| crystal | symmetry | method | result |
|---|---|---|---|
| Sr6P3F | Cmc21 | r2SCAN+rVV10 | formation energy -1.51 eV per atom |
| La2Ag3Al | Fmmm, #69 | r2SCAN meta-GGA | electrons per atom (filled shells, La 5d) 2.3; band centre from the Fermi level (filled shells, La 5d) -1.99 eV; electrons per atom (filled shells, La 4f) 0.2; band centre from the Fermi level (filled shells, La 4f) -1.55 eV; electrons per atom (filled shells, Ag 4d) 9.7; band centre from the Fermi level (filled shells, Ag 4d) -5.08 eV |
| Y4BeI5 | C2/m, #12 | r2SCAN+rVV10 | states at the Fermi level 0.31 per eV per atom |
| Ca2Rh4Sn3Sb | P-4m2, #115 | r2SCAN meta-GGA | plasma frequency 3.61 eV; rms Fermi velocity 4.72 ×10⁵ m/s; resistivity times mean free path 19.2 ×10⁻¹⁶ Ω m²; lowest plasma frequency 2.65 eV; highest plasma frequency 4.00 eV; resistivity times mean free path along best axis 15.4 ×10⁻¹⁶ Ω m² |
| C16H20N6O8Zn | P-1, #2 | r2SCAN+rVV10 | electron density of states mass 3.3 m_e; effective density of conduction states at 300 K 1.5e+20 per cm³; distance to the next conduction band 0.33 eV; hole mass 22 m_e; hole density of states mass 14 m_e; effective density of valence states at 300 K 1.3e+21 per cm³ |
| Ca3ScRh8 | R3m, #160 | r2SCAN meta-GGA | elastic constant (C11) 228 GPa; elastic constant (C12) 109 GPa; elastic constant (C13) 106 GPa; elastic constant (C33) 240 GPa; elastic constant (C44) 49.5 GPa; elastic constant (C14) -12.9 GPa |
| MnNbF6 | Fm-3m, #225 | r2SCAN+U | largest spin moment within a sphere 4.24 μB |
| Ba5Mn5O14 | Ama2, #40 | r2SCAN+U | electron density of states mass 12 m_e; effective density of conduction states at 300 K 1e+21 per cm³; distance to the next conduction band of its spin 0.00 eV; hole mass 7.9 m_e; hole density of states mass 5.6 m_e; effective density of valence states at 300 K 3.3e+20 per cm³ |
| Rb3NpGe2O8 | C2/m, #12 | r2SCAN+U | other spins edge below the valence band top 0.35 eV; other spins edge above the conduction band bottom 0.72 eV |
| LiTaO2 | P6_3/mmc, #194 | r2SCAN meta-GGA | electron effective mass 2.40 electron masses |
| PdPtGe2 | Pmc2_1, #26 | r2SCAN meta-GGA | theoretical band gap 0.00 eV |
| Tb5Au2Sb | I4/mcm, #140 | r2SCAN meta-GGA | volume 26.6 Å³ per atom |
| Nb6Mo5Al | Immm | r2SCAN meta-GGA | mean Bader charge (Nb) 0.54 e; mean Bader charge (Mo) -0.64 e; mean Bader charge (Al) -0.02 e |
| Ba2HoSbO6 | Fm-3m | r2SCAN meta-GGA | elastic constant (C11) 292 GPa; elastic constant (C12) 75.9 GPa; elastic constant (C44) 79.9 GPa |
| La3PtAg | C2/m | r2SCAN meta-GGA | magnetisation 0.010 T; spin polarisation at Fermi level 5 % |
| SrZnAl3 | I4mm, #107 | r2SCAN meta-GGA | interband ε2 (0.5 eV) 27; interband ε2 (0.75 eV) 39; interband ε2 (1 eV) 23; interband ε2 (1.25 eV) 19; interband ε2 (1.5 eV) 21; interband ε2 (2 eV) 29 |
| Tl3PaU3S8 | R-3m, #166 | r2SCAN+rVV10 | magnetic moment 0.67 μB per atom |
| Sc3MgCo2 | P4/mmm | r2SCAN meta-GGA | permittivity at 633 nm (ε1) 3.4; permittivity at 633 nm (ε2) 17 |
| NiAu6Zn3 | P2_1/m, #11 | r2SCAN meta-GGA | resistivity times mean free path along worst axis 14.9 ×10⁻¹⁶ Ω m² |
| Sr2PdAg3Sb4 | P-4m2, #115 | r2SCAN+rVV10 | volume 25.1 Å³ per atom |
| BaLaMnN4 | P2_1/m, #11 | r2SCAN meta-GGA | field gradient Vzz (Ba) 6.37 ×10²¹ V/m²; field gradient's asymmetry (Ba) 0.36; quadrupole coupling size (Ba) 36.3 MHz; highest NQR line (Ba) 18.6 MHz; field gradient Vzz (La) 10.6 ×10²¹ V/m²; field gradient's asymmetry (La) 0.86 |
| YRh2In2 | P21/m | r2SCAN meta-GGA | absorption of a small sphere in water (400 to 700 nm) 19 μm²/μm³; absorption of a small sphere in water (700 to 1350 nm) 6.4 μm²/μm³ |
| Ti2Rh3Zn2 | C2/m | r2SCAN meta-GGA | wavelength (dip in reflectance) 560 nm; reflectance (dip in reflectance) 49 % |
| CsGeH | P2_1/m, #11 | r2SCAN+rVV10 | volume 27.1 Å³ per atom |
| CsAgB2Cl8 | P-3, #147 | r2SCAN+rVV10 | band centre from the valence band top (filled shells, Cl 3p) -2.49 eV |
| Rb2MgZn2S4 | C2/m, #12 | r2SCAN shifted to the HSE06 gap | onset of direct absorption at 1 per μm 3.82 eV; theoretical onset above band gap 0.07 eV; onset of direct absorption at 10 per μm 4.79 eV; direct absorption at 589 nm 0.00 per μm; efficiency of an ideal solar cell 0.5 μm thick by direct absorption 0.2 % |
| Sr6Ca2CoFe7O24 | Cmm2, #35 | HSE06 hybrid DFT | theoretical band gap 0.00 eV |
| Mg7Ag2 | P-3m1, #164 | r2SCAN meta-GGA | unscreened plasma energy of free electrons 6.43 eV; least unscreened plasma energy over polarisations 5.70 eV; lowest plasmon 10.05 eV; plasmonic quality −ε1/ε2 at 633 nm 1.7; sunlight absorbed by an opaque piece 17 %; daylight through a 10 nm film 19 % |
| C24H22O12P4Rb2 | P-1 | r2SCAN+rVV10 | mean Bader charge (Rb) 0.91 e; mean Bader charge (H) 0.23 e; mean Bader charge (C) -0.15 e; mean Bader charge (P) 3.68 e; mean Bader charge (O) -1.51 e |
| AgSn3Te4 | I4/mmm, #139 | r2SCAN+rVV10 | width of hyperbolic range 0.00 eV; mean interband ε2 from 800 to 2500 nm 28 |
| ZrTi2Ni2Pd2As4 | Pm, #6 | r2SCAN meta-GGA | plasma frequency 1.08 eV; rms Fermi velocity 1.77 ×10⁵ m/s; resistivity times mean free path 82.1 ×10⁻¹⁶ Ω m²; lowest plasma frequency 0.89 eV; highest plasma frequency 1.19 eV; resistivity times mean free path along best axis 69.6 ×10⁻¹⁶ Ω m² |
| La2TmCuS5 | Cmc21 | r2SCAN meta-GGA | formation energy -2.13 eV per atom |